Crystal	Symmetry	Case	Method	Result
tetragonal Nb$_5$Mo$_3$	P4/mmm	+2% biaxial strain in (100), no Poisson relaxation	SevenNet-l3i5 (machine-learned potential)	E(ε) − E(0) 17.84 meV per atom; mean in-plane stress σ$_∥$ (positive = tensile) 7.849 GPa
RhNiP	F-43m	-	HSE	DOS within ~0.2 eV of E$_F$ 0.343 states/eV per atom; average Fermi velocity 6.291 10⁵ m/s
tetragonal SrCd$_2$PtPb	I4mm	-	HSE	V/N 26.1 Å³/atom
tetragonal Sc$_3$InN$_4$	I4/mmm	under 6 GPa	r²SCAN	a 4.506 Å; c lattice constant 9.038 Å; ρ 5.534 g/cm^3; average nearest-neighbor distance ⟨d$_{NN}$⟩ 2.227 Å; shortest Sc nearest-neighbour distance 2.183 Å; maximum first-shell bond length around scandium 2.260 Å